Simulation summary

InWOBr4 [C2/m, monoclinic] by rev-vdW-DF2 -> shortest bond length from W to its first coordination sphere 1.904 angstrom, longest W–neighbour distance in the first coordination sphere 1.904 angstrom
Zr2TiWSi4 [Pm] by r²SCAN -> shortest bond length from W to its first coordination sphere 2.584 angstrom, longest W–neighbour distance in the first coordination sphere 2.813 angstrom
double perovskite tricalcium tungstate by HSE06 -> shortest bond length from W to its first coordination sphere 1.912 angstrom, longest W–neighbour distance in the first coordination sphere 1.931 angstrom
Mo4WSc [C2/m, monoclinic] by r²SCAN -> shortest bond length from W to its first coordination sphere 2.779 angstrom, longest W–neighbour distance in the first coordination sphere 2.783 angstrom
W2Zr2N3 [C2/m, monoclinic] by r²SCAN -> shortest bond length from W to its first coordination sphere 2.127 angstrom, longest W–neighbour distance in the first coordination sphere 2.161 angstrom
tungsten oxydichloride (WOCl2) [C2/m, monoclinic] by r2SCAN+rVV10 -> shortest bond length from W to its first coordination sphere 1.894 angstrom, longest W–neighbour distance in the first coordination sphere 1.894 angstrom